{"formula": "Si₇Ge₂Sn₅", "sg": "R3m, rhombohedral", "case": "under an applied pressure of 1 GPa", "xc": "HSE", "calculated lowest direct band-gap energy E_dir [eV]": 0.445}
{"formula": "KScSSe", "sg": "R3m", "xc": "DD-PBE0", "calculated lowest direct band-gap energy E_dir [eV]": 3.310}
{"formula": "CdGe2Br6", "sg": "C2/m", "xc": "DFT-LDA", "calculated lowest direct band-gap energy E_dir [eV]": 2.367}
{"formula": "K4WO5", "sg": "I4", "case": "+2% biaxial strain in the (110) plane", "xc": "Hartree-Fock", "remark": "doubtful: the cells may differ in a second way, such as a distortion that only some of them made, so their differences needn't come from the stated change", "calculated lowest direct band-gap energy E_dir [eV]": 11.90}
{"formula": "Ba4AgAuO6", "sg": "Cmcm", "case": "at 20 GPa", "xc": "HSE", "calculated lowest direct band-gap energy E_dir [eV]": 2.839}
{"formula": "In₂SnBr₄", "sg": "C2/m, monoclinic", "xc": "DD-RSH-CAM", "calculated lowest direct band-gap energy E_dir [eV]": 2.877}
{"formula": "LaInS2", "sg": "R-3m", "case": "at 1 GPa", "xc": "HSE", "calculated lowest direct band-gap energy E_dir [eV]": 2.607, "harmonic mean of the directional hole effective masses [mₑ]": 0.335}
{"formula": "α-Bi₂SeO₅", "case": "+4.5% biaxial strain in (010), no Poisson relaxation", "xc": "r²SCAN", "calculated lowest direct band-gap energy E_dir [eV]": 3.529}
{"formula": "chalcopyrite AgInSe2", "sg": "I-42d", "case": "-0.5% biaxial strain in the (110) plane", "xc": "HSE", "calculated lowest direct band-gap energy E_dir [eV]": 0.985, "strain energy E_s [meV per atom]": 0.342, "mean in-plane stress (negative in compression) [GPa]": -0.392, "lab value": "unstrained AgInSe2 (chalcopyrite, I-42d): band gap = 1.24 eV (300 K)"}
{"formula": "NaBrF₂", "sg": "R-3m, rhombohedral", "case": "under biaxial strain of -2.4% in the (0001) plane", "xc": "rSCAN", "calculated lowest direct band-gap energy E_dir [eV]": 1.675}
{"formula": "Rb3CoH6", "sg": "Fm-3m", "case": "+1.2% biaxial strain in the (111) plane", "xc": "HSE", "calculated lowest direct band-gap energy E_dir [eV]": 4.430, "median energy of optical transitions [eV]": 8.230, "strain energy E_s [meV per atom]": 0.559, "mean in-plane stress (negative in compression) [GPa]": 0.537}
{"formula": "K₂Fe₂AlGaH₁₂", "sg": "C2, monoclinic", "case": "under biaxial strain of +1.5% in the (001) plane", "xc": "r2SCANh", "calculated lowest direct band-gap energy E_dir [eV]": 2.875}
{"formula": "CdZrN2", "sg": "I41/amd", "xc": "HSEsol", "calculated lowest direct band-gap energy E_dir [eV]": 2.650}
{"formula": "C₈H₁₀N₁₄O₄", "sg": "P-1, triclinic", "case": "under biaxial strain of -2% in the (001) plane", "xc": "PBEsol0", "calculated lowest direct band-gap energy E_dir [eV]": 4.013}
{"formula": "PbBeSTe", "sg": "I-4m2", "xc": "HSE", "calculated lowest direct band-gap energy E_dir [eV]": 1.424, "harmonic mean of the directional hole effective masses [mₑ]": 0.427}
{"formula": "C10H6N4O4", "sg": "Fmmm", "case": "at 1.5 GPa", "xc": "HSE03", "calculated lowest direct band-gap energy E_dir [eV]": 2.627}
{"formula": "CaSe₂", "sg": "C2/c, monoclinic", "xc": "GGA-PBEsol", "calculated lowest direct band-gap energy E_dir [eV]": 0.366}
{"formula": "BeCdSi₂As₄", "sg": "I-4, tetragonal", "xc": "mTASK", "calculated lowest direct band-gap energy E_dir [eV]": 2.245}
{"formula": "B4P3As", "sg": "I-42m", "xc": "QSGW", "calculated lowest direct band-gap energy E_dir [eV]": 2.182}
{"formula": "C5H10N10O2", "sg": "P-1", "case": "at 2 GPa", "xc": "rVV10", "calculated lowest direct band-gap energy E_dir [eV]": 2.974}
{"formula": "Cs₅AgO₂Te", "sg": "P4/mmm, tetragonal", "xc": "PBE0", "calculated lowest direct band-gap energy E_dir [eV]": 2.941}
{"formula": "C₂N₂O₃", "sg": "Pnma, orthorhombic", "xc": "HSE06+D3(BJ)", "calculated lowest direct band-gap energy E_dir [eV]": 5.001}
{"formula": "Au₂HfSe₃", "sg": "C2/m, monoclinic", "xc": "SOGGA", "calculated lowest direct band-gap energy E_dir [eV]": 0.431}
{"formula": "GaNbF₈", "sg": "Cmmm, orthorhombic", "xc": "HSE06+D3", "remark": "doubtful: two programs disagree under rev-vdW-DF2", "calculated lowest direct band-gap energy E_dir [eV]": 5.588}